At the r2SCAN level, a substitutional zinc impurity at the cobalt site in TaIrCo<sub>4</sub> (#216) (1/16 substitution) shows a density of states within about 0.4 eV of the Fermi level of 0.908 states/eV per atom, a spin polarisation near the Fermi level of -55.72 %, a net spin moment of the cell of 27.14 μB and a largest spin moment on one atom of 1.937 μB. According to r2SCAN, a substitutional lithium impurity at the cadmium site in CsRbCd<sub>2</sub>Sb<sub>2</sub> (#99) (1/8 substitution) has a density of states within about 0.4 eV of the Fermi level of 0.282 states/eV per atom. At the HSE06 level, ScTe (#194) shows a density of states within about 0.4 eV of the Fermi level of 0.481 states/eV per atom. At the HSE06 level, a substitutional zirconium impurity at the magnesium site in spinel Mg<sub>2</sub>VO<sub>4</sub> (1/8 substitution) shows a density of states within about 0.4 eV of the Fermi level of 0.000 states/eV per atom, a net spin moment of the cell of 6 μB and a largest spin moment on one atom of 1.587 μB. At the PBEsol level, a substitutional tin impurity at the palladium site in Pd<sub>2</sub>In<sub>3</sub> (#164) (with 25% tin) shows a density of states within about 0.4 eV of the Fermi level of 0.428 states/eV per atom. At the SOGGA level, Fe<sub>6</sub>Pt<sub>2</sub>PdNi (#99) shows a density of states within about 0.4 eV of the Fermi level of 0.927 states/eV per atom, a spin polarisation near the Fermi level of -37.48 % and a largest spin moment on one atom of 2.875 μB. According to LDA, Sr4Sb3 (I-43d) has a density of states within about 0.4 eV of the Fermi level of 0.693 states/eV per atom. According to r2SCAN+SOC, a substitutional cadmium impurity at the silver site in Sr<sub>5</sub>PtAg<sub>2</sub> (#15) (with 25% cadmium) has a density of states within about 0.4 eV of the Fermi level of 0.612 states/eV per atom. According to MS1, Mg<sub>3</sub>Au<sub>2</sub>In<sub>4</sub> (#12) has a density of states within about 0.4 eV of the Fermi level of 0.310 states/eV per atom. At the PBEsol level, La<sub>4</sub>Ga<sub>3</sub>Al (#25) shows a density of states within about 0.4 eV of the Fermi level of 1.107 states/eV per atom. At the r2SCAN+SOC level, IrCuZn<sub>6</sub> (#25) shows a density of states within about 0.4 eV of the Fermi level of 0.284 states/eV per atom. At the LDA level, a substitutional iron impurity at the manganese site in Cu3Au-type MnPt<sub>3</sub> (1/8 substitution) (remark: doubtful) shows a density of states within about 0.4 eV of the Fermi level of 0.881 states/eV per atom. According to WC, Cu4PdO8 (F-43m) has a density of states within about 0.4 eV of the Fermi level of 1.072 states/eV per atom and a largest spin moment on one atom of 0.000 μB. At the r2SCAN level, a neutral aluminum-site vacancy (next to 8 Ag and 4 Al) in Ag<sub>2</sub>Al<sub>5</sub> (#139) (supercell of 35 atoms) (remark: doubtful) shows a density of states within about 0.4 eV of the Fermi level of 0.304 states/eV per atom. At the optB88-vdW level, a substitutional potassium impurity at the strontium site in SrMg<sub>4</sub>Ge<sub>3</sub> (#123) (1/4 substitution) shows a density of states within about 0.4 eV of the Fermi level of 0.164 states/eV per atom. At the rev-vdW-DF2 level, a substitutional carbon impurity at the nitrogen site (site 4 of 4) in Ta<sub>3</sub>W<sub>4</sub>N<sub>7</sub> (#187) (with 4.76% carbon) shows a density of states within about 0.4 eV of the Fermi level of 0.398 states/eV per atom.